Simulation summary

crystal	space group	case	functional	remark	result	expt.
orthorhombic MnFe$_{14}$Si	Cmmm	-	PET-OMat-S (machine-learned potential)	-	Voigt–Reuss–Hill shear modulus 83.13 GPa; E$_{Hill}$ 210.2 GPa; ν$_H$ 0.264; speed of sound (longitudinal, polycrystalline) 5.710 km/s; speed of sound (shear waves, polycrystal) 3.233 km/s; elastic Debye temperature θ$_D$ 477.2 K	-
trigonal Hf$_3$NbSe$_7$Te	P3m1	-	rev-vdW-DF2	-	electronic density of states near the Fermi level (within about 0.4 eV) 0.278 states/eV per atom	-
trigonal Co$_4$Pd$_3$Ni$_3$	P3m1	-1% uniaxial strain along [11-20]	r²SCAN	-	electronic density of states near the Fermi level (within about 0.2 eV) 0.995 states/eV per atom; DOS spin polarization near E$_F$ -70.80 %; maximum spin magnetic moment on a single atom 2.058 μ_B	-
hexagonal CaZnGe	P6$_3$/mmc	-	r²SCAN+SOC	-	V/N 22 Å³/atom	-
orthorhombic LiAg$_2$TaSe$_4$	Ima2	-	r²SCAN	-	theoretical band gap 0.0 eV	-
rock-salt CaS	Fm-3m	-	HSE06	-	theoretical band gap 3.4 eV	band gap = 4.41 eV
PdAuAl2	P4/mmm	-	PBEsol	-	V/N 15 Å³/atom	-
tetragonal Li$_3$PSe$_4$	I$\bar{4}$2m	-	PET-OMAD-S (machine-learned potential)	-	lowest zone-center optical phonon frequency (negative if imaginary) 44.51 cm^-1	-
monoclinic Co$_2$CuIn$_4$	C2/m	-	PBEsol	-	magnetization M 0.3 Bohr magnetons per atom	-
cubic PuRh$_3$	Pm$\bar{3}$m	-	r²SCAN-L	-	mean magnitude of the group velocity on the Fermi surface 1.471 10⁵ m/s	-
half-Heusler ErNiSb	F-43m	+1% biaxial strain in the (110) plane	MACE-MPA-0 (machine-learned potential)	-	total energy per atom referenced to zero strain 2.537 meV/atom; avg. in-plane stress (+ = tension) 1.892 GPa	-
monoclinic CoPtAl$_2$	P2$_1$	+0.75% uniaxial strain along [100]	HSE06	-	theoretical band gap 0.0 eV	-
monoclinic Ag$_6$Ge$_2$O$_7$	P2$_1$	+2% uniaxial strain along [001], other dimensions held	HSE06	-	average nearest-neighbor distance 1.939 Å; min. Ge–1NN distance 1.735 Å; largest Ge–ligand distance in the first coordination shell 1.799 Å	-
ZrAl3-type Pd3In	I4/mmm	-	r²SCAN-L	doubtful: the average over energy may be far from the value at the Fermi level itself, and can even change the other way	electronic density of states near the Fermi level (within about 0.2 eV) 0.352 states/eV per atom	-
triclinic ordered NiBr$_{0.5}$Cl$_{1.5}$	P1	P1 order with 50% unlike pairs	HSE06	-	theoretical band gap 2.4 eV	-
tetragonal ZnPb$_4$Se$_4$Te	I4mm	-	PET-OMat-S (machine-learned potential)	-	lowest zone-center optical phonon frequency (negative if imaginary) -116.6 cm^-1	-